With scalar-relativistic r2SCAN, we obtain for an isolated pair of neutral Y and Xe atoms (lowest electronic state found) an energy gap between the two lowest electronic configurations found at 2.4 Å of 0.14 eV, an energy gap between the two lowest electronic configurations found at 2.6 Å of 0.19 eV, an energy gap between the two lowest electronic configurations found at 2.8 Å of 0.21 eV, an energy gap between the two lowest electronic configurations found at 3 Å of 0.20 eV, an energy gap between the two lowest electronic configurations found at 3.25 Å of 0.18 eV and an energy gap between the two lowest electronic configurations found at 3.5 Å of 0.14 eV.
With rev-vdW-DF2, we obtain for cluster of 5 Ti atoms on freestanding single-layer MoS2 with one S vacancy per 16 top-layer S sites (lowest-energy structure found, unreacted with the surface) (remark: the same calculation in r2SCAN+rVV10 missed its lab check; rests on an intact structure that is metastable against reacting with the surface; the flat form isn't level) an energy per metal atom referenced to the bulk phase of the metal of 1.02 eV and a cluster binding energy per atom with respect to atoms in vacuum (> 0 if bound) of 4.36 eV.
Calculations on Ga on Al's site in zinc-blende AlP (F-43m) (neutral, 1e20 defects/cm³) with PBEsol (partly with r2SCAN force constants) + T-matrix and Boltzmann transport (remark: the same calculation in r2SCAN missed its lab check) yield a LTC at 300 K with a 20 nm boundary MFP of 10.3 W m-1 K-1, a LTC at 300 K with a 100 nm boundary MFP of 21.0 W m-1 K-1 and a LTC at 300 K with a 1000 nm boundary MFP of 36.1 W m-1 K-1.
With harmonic transition-state theory on optB88-vdW//rev-vdW-DF2, we obtain for the dissociation step *SiH3N(CH3)2 → *N(CH3)2 + *SiH3 on the (110) facet of Mo (remark: the same calculation in rev-vdW-DF2 missed its lab check on barriers; it probably has a faster way to split) a log10 of the forward rate constant in s⁻¹ at 200 °C of 8.8, a log10 of the forward rate constant in s⁻¹ at 300 °C of 9.7, a log10 of the forward rate constant in s⁻¹ at 400 °C of 10.3, a 300 °C reverse rate constant per site at unit coverages, log10(k/s⁻¹) of 6.4 and a reactive sticking coefficient at 300 °C (log10) of 0.0.
Calculations on a Zn atom (bonded to 6 O; 2.97 Å from the defect) at interstitial H (charge +1; as a hydroxyl; nearest metals Ga at 2.3 Å, Ga at 2.3 Å, Zn at 2.7 Å, In at 2.8 Å and Zn at 3.0 Å) in amorphous indium gallium zinc oxide with an atomic ratio of In:Ga:Zn = 2:1:2 with DFT (r2SCAN) (remark: not checked against measurements; a learned potential made the glass; without the cell's charged background, about 0.2 eV higher per unit of positive charge; with the core hole its sign may differ) yield an initial-state Zn 1s core-level binding energy shift relative to the Zn average in the defect-free film of -0.18 eV and a Zn 1s binding energy shift without final-state effects, relative to the same atom in the absence of the defect of 0.07 eV.
With DFT (LDA), we obtain for cerium-doped ZrO2, monoclinic P21/c polymorph, 6.25% cation-site doping (in-plane lattice fixed to the polar phase's (001) plane at -2% biaxial strain, most stable orientation of this phase, one Zr30Ce2O64 special quasirandom structure) (remark: not checked against measurements) an energy relative to the polar orthorhombic Pca2_1 film of -11.7 meV per formula unit.
With hybrid DFT (HSE06), we obtain for a W_i center in monoclinic HfO2 (charge -1, spin 1/2, about C1 symmetry, nucleus: O with 3 Hf at 2.10 to 2.17 Å and 1 W at 2.17 Å, 2.17 Å from the atom with the most spin) an oxygen-17 hyperfine interaction tensor eigenvalue closest to zero of 0.90 MHz, an oxygen-17 hyperfine interaction tensor eigenvalue with the middle absolute value of -1.55 MHz, a ¹⁷O HFC principal value Aii (greatest in magnitude) of -8.82 MHz and an A_iso^core(¹⁷O) of 1.49 MHz.
Calculations on a Ga atom (bonded to 6 O; to 5 O without the defect; 1.68 Å from the defect) at an O vacancy (charge +2; the missing O was bonded to 3 Ga; nearest metals Ga at 1.7 Å, Ga at 2.0 Å, Ga at 2.0 Å, Ga at 3.0 Å and Ga at 3.5 Å) in Ga2O3 (amorphous) with HSE06 on r2SCAN geometries (remark: such values missed their lab check; a learned potential made the glass; includes a lasting rearrangement of the glass) yield a quadrupole interaction constant C_Q of the ⁷¹Ga nucleus of -26.7 MHz.
With r2SCAN+rVV10, we obtain for individual K atom on a free-standing 1H-WSe2 membrane with a single-atom W vacancy (remark: not checked against measurements) an Ea for penetration of the sheet from above, from the landing site of 2.77 eV and an energy barrier for penetration through the sheet from below, measured from the landing site of 2.77 eV.
Calculations on the reaction Al(CH3)2Cl* → Al(CH3)Cl* + CH3* on Al/Co-terminated CoAl(110) precovered with 1.9 (EtCp) per nm² (slab area 1.6 × 10⁻¹⁴ cm² per cell) with optB88-vdW//rev-vdW-DF2 (remark: the same calculation in rev-vdW-DF2 missed its lab check on clean surfaces' barriers) yield an apparent activation energy relative to the gas-phase reactant of -1.22 eV.
With HSE06 on r2SCAN geometries, we obtain for a Ga atom (bonded to 5 O; 3.50 Å from the defect) at an O vacancy (charge 0; the missing O was bonded to 1 In, 1 Ga and 1 Zn; nearest metals Ga at 1.5 Å, Zn at 1.8 Å, In at 1.8 Å, In at 3.4 Å and Zn at 3.4 Å) in a-InGaZnO4 model prepared by cooling at 3 K/ps (remark: such values missed their lab check; a learned potential made the glass) a quadrupole interaction constant C_Q of the ⁷¹Ga nucleus of 22.6 MHz.
Calculations on a Cl atom (bonded to Nb; Cl-Nb 2.33 Å; one of 4 alike) of intact adsorbed NbCl5 on a-SiO2 with OH coverage of 4.1 nm⁻² (coverage = 0.69/nm2) with r2SCAN on r2SCAN+rVV10 geometries (remark: one small patch, and a learned potential made the glass; the surface is metastable, as it has a lower form) yield a Bader charge on Cl in the ground state of -0.51 e, a net Bader charge of the core-ionized chlorine atom, core-hole charge included of 0.08 e, an adsorbate's uptake of Bader electrons in response to core ionisation (overstates the charge transfer) of 0.07 and a difference between the highest and lowest initial-state Cl 2p3/2 shifts of like atoms of 0.29 eV.
With r2SCAN+rVV10//rev-vdW-DF2, we obtain for CCCCC adsorbed on Al-terminated RuAl(100) (remark: the same calculation in rev-vdW-DF2 missed its lab check) a formation energy relative to CH4(g) and H2(g) of 10.65 eV.
With r2SCAN + Landauer transport, we obtain for Al substituting for Co at the Σ3 (112)[1-10] symmetric tilt grain boundary in fluorite CoSi2 (GB solute coverage = 2.89 atoms nm⁻²) (remark: this method missed its lab check on pure metals' clean boundaries; the solute changed the boundary's structure; may not be converged) a RA_doped − RA_clean of -0.18 fΩ m², an area-normalized resistance of 1.53 fΩ m², an electron reflection coefficient R (mean) of 55.4 % and an area-normalised Landauer conductance, G/A of 0.3618 ×10¹⁵ S/m².
Calculations on a Fe_i center in zinc-blende Si0.5Ge0.5 (an ordered alloy, charge 0, spin 1, about Td symmetry, nucleus: Si with 4 Ge at 2.39 to 2.40 Å, 4.61 Å from the atom with the most spin, mean of 12 alike) with hybrid DFT (HSE06) (remark: the isotropic part lacks core polarization) yield a smallest-magnitude principal value of the ²⁹Si hyperfine tensor of -2.11 MHz, an intermediate-magnitude principal value of the ²⁹Si hyperfine tensor of -2.25 MHz and a largest-magnitude principal component of A(²⁹Si) of -3.37 MHz.
With harmonic transition-state theory on r2SCAN+rVV10//rev-vdW-DF2, we obtain for the surface step SiFI2(ads) → SiFI(ads) + I(ads) on CsCl-structured RuSi(110) with mixed Ru/Si termination (remark: the same calculation in rev-vdW-DF2 missed its lab check on barriers) a log10 of the forward rate constant in s⁻¹ at 200 °C of 9.1, a log10 of the forward rate constant in s⁻¹ at 300 °C of 9.8, a log10 of the forward rate constant in s⁻¹ at 400 °C of 10.2 and a 300 °C reverse rate constant per site at unit coverages, log10(k/s⁻¹) of 10.3.